According to HSE06, of the electrons alone, at long wavelengths, double perovskite lanthanum magnesium titanate has a refractive index of 2.112 and a birefringence of 0.031. At the DFT-HSE06 level, orthorhombic lanthanum lutetium oxide (LaLuO3) (Pnma) shows an electronic permittivity of 4.06, a lowest optical vibration at Γ of 75 cm⁻¹ and a highest vibration at Γ, with the longitudinal shift of 632 cm⁻¹. At the DFT-r2SCAN level, rhombohedral LaZr4S8 (R-3m) shows an energy of formation of -1.98 eV per atom. According to DFT-PBEsol, a (110)-oriented surface of monoclinic CuNbO3 (C2/m) has an ionization potential of 6.44 eV. At the DFT-r2SCAN level, monoclinic Fe8Co2Ge (C2/m) shows an energy of the cheapest swap of two unlike atoms of -0.56 eV. According to DFT-r2SCAN, a (211)-oriented surface of orthorhombic DyPt3Si2 (Imma) has a work function of 4.55 eV. At the DFT-r2SCAN level, a (13-3)-oriented surface of β-gallium(III) selenide (Cc) shows a surface energy of 0.45 J/m². According to DFT-r2SCAN, RbTl3O5 (Pnma) has a net moment of 0.00 μB per atom. According to DFT-r2SCAN, a (21-30)-oriented surface of hexagonal Ti2Ga (P63/mmc) has a surface energy of 2.10 J/m². According to DFT-r2SCAN, SrLaMnTaO6 (P21) has a density of 7.02 g/cm³, an energy above competing phases of -21 meV/atom and a cohesive energy of 6.58 eV/atom. According to DFT-r2SCAN, cubic MnRuBe4 (F-43m) has an energy of formation of -0.40 eV per atom. At the the study of doping limits (r2SCAN, against HSE06's band edges) level, pyrochlore cadmium pyrotantalate shows a n-type doping limit below the conduction-band bottom of -0.31 eV, a p-type doping limit above the valence-band top of 1.61 eV and a lower doping limit of -0.31 eV. According to DFT-r2SCAN, a (0001)-oriented surface of hexagonal ScFe6Sn6 (P6/mmm) (remark: on (0001), next to Fe) has a barrier to splitting gaseous CO2 in r2SCAN of 0.887 eV. At the PET-MAD level, the (11-20) surface of Mn2Co4GaGe (R-3m) shows an adsorption energy of whole N2 by a learned potential, which relaxed the structures of -1.30 eV. According to an optimally tuned hybrid (PBE-based, with a spin-orbit correction), triclinic Na3LiWO5 (P-1) has a computed excess of the least direct gap over the band gap, by the optimally tuned hybrid of 0.00 eV. At the DFT-r2SCAN level, cubic YTh31 (Pm-3m) shows a net moment of 0.00 μB per atom. At the r2SCAN+rVV10 level, Ba2CdAs2 (Cmc21) shows a shear modulus of 23 GPa and a Young's modulus of 58 GPa. At the DFT-r2SCAN level, a (0001)-oriented surface of 211 MAX phase Nb2AlC (remark: on the Nb side of (0001), nearest to Nb) shows a barrier to splitting adsorbed H2O in r2SCAN of 0.15 eV and a transition-state energy for splitting H2O in r2SCAN of -0.588 eV. At the DFT-r2SCAN level, the (11-2) surface of ZrTi5N4 (C2/m) shows a surface energy of 1.70 J/m². At the DFT-r2SCAN level, a (20-1)-oriented surface of monoclinic Hf3ZrO (Cm) shows a surface energy of 2.08 J/m². According to PBE0, monoclinic Na2Ca3Si3O10 (C2/c) has a net moment of 0.00 μB per atom. At the DFT-r2SCAN level, rhombohedral Ni15O16 (R-3m) shows an elongation of the equilibrium shape of 1, a flatness of the equilibrium shape of 1.002, a mean surface energy of the equilibrium shape of 1.02 J/m² and a formation energy of a 5 nm particle of -1.046 eV per atom. According to DFT-HSE06, triclinic Li5Ni3Sn2O10 (P1) has a volume of 9.4 Å³ per atom. According to DFT-r2SCAN, wolframite-type scandium tantalate has a static permittivity that screens a point charge of 22.0.